First-principles data

With ωB97M-V/SMD//B3LYP-D4, we obtain for the splitting of the silicon model compound Si(SiH3)(OH)2-SiH3 at the Si-Si bond by the HF2⁻ anion in water (explicit solvation by 2 further H2O, 1 mol dm⁻³ etchant, by an associative mechanism) (remark: this method missed its lab check; the change with temperature is unreliable) a ΔG‡(80 °C, largest rise from reactants or any earlier minimum) of 61.3 kJ mol⁻¹ and a lg(k/s⁻¹) per bond from Eyring theory at 80 °C and c(etchant) = 1 mol/L of 3.8. Calculations on aqueous Si–O hydrolysis (cluster: Si(OSiH3)2(OH)-OH, model for: SiO2, reagent: H2O, assisting species: H3PO4) (explicit solvation by 3 further H2O, 1 mol dm⁻³ etchant, by an associative mechanism) with ωB97M-V/SMD//B3LYP-D4 (remark: this method missed its lab check; the change with temperature is unreliable) yield a ΔG‡(80 °C, largest rise from reactants or any earlier minimum) of 92.4 kJ mol⁻¹, a lg(k/s⁻¹) per bond from Eyring theory at 80 °C and c(etchant) = 1 mol/L of -0.8, a ΔG‡(160 °C, largest rise from reactants or any earlier minimum) of 109.5 kJ mol⁻¹ and a lg(k/s⁻¹) per bond from Eyring theory at 160 °C and c(etchant) = 1 mol/L of -0.3. Calculations on the aqueous cleavage of the Si-Br bond of Si(SiH3)3-Br (a cluster model of silicon after a halogen's etch) by water (4 further explicit waters, in pure water, associative path) with ωB97M-V/SMD//B3LYP-D4 (remark: this method missed its lab check; the change with temperature is unreliable; rough, as its top isn't a saddle) yield a ΔG‡(80 °C, largest rise from reactants or any earlier minimum) of 40.9 kJ mol⁻¹, a log10 of the reaction rate per bond in 1/s from the Eyring equation for pure water at 80 °C of 6.8, a ΔG‡(160 °C, largest rise from reactants or any earlier minimum) of 53.4 kJ mol⁻¹ and a log10 of the reaction rate per bond in 1/s from the Eyring equation for pure water at 160 °C of 6.5. Calculations on the GeF3-NHGe(OH)3 + HCl reaction in water (Ge–N cleavage, cluster model of an oxidized Ge nitride surface) (reactants plus 3 explicit H2O, preformed etchant complex conc. 1 M, associative mechanism) with ωB97M-V/SMD//B3LYP-D4 (remark: this method missed its lab check; the change with temperature is unreliable; rough, as its top isn't a saddle) yield a ΔG‡(80 °C, largest rise from reactants or any earlier minimum) of 52.8 kJ mol⁻¹ and a log10 of the per-bond transition state theory rate in s⁻¹ at 80 °C with 1 M preformed etchant complex of 5.1. With ωB97M-V/SMD//B3LYP-D4, we obtain for the aqueous cleavage of the Si-O bond of Si(OH)2-O in the ring Si(OH)2O(SiH2O)4 (a cluster model of SiO2) by water (helped by NH3) (3 further explicit waters, etchant at 1 mol/L, associative path) (remark: this method missed its lab check; the change with temperature is unreliable) a ΔG‡(80 °C, largest rise from reactants or any earlier minimum) of 67.8 kJ mol⁻¹ and a lg(k/s⁻¹) per bond from Eyring theory at 80 °C and c(etchant) = 1 mol/L of 2.8. With ωB97M-V/SMD//B3LYP-D4, we obtain for the aqueous cleavage of the Si-C bond of Si(OH)2-CH2 in the ring Si(OH)2CH2(SiH2CH2)2 (a cluster model of SiC or SiCO) by HF (explicit solvation by 3 further H2O, 1 mol dm⁻³ etchant, by an associative mechanism) (remark: this method missed its lab check; the change with temperature is unreliable; a lower path may exist) a ΔG‡(80 °C, largest rise from reactants or any earlier minimum) of 180.2 kJ mol⁻¹ and a lg(k/s⁻¹) per bond from Eyring theory at 80 °C and c(etchant) = 1 mol/L of -13.8.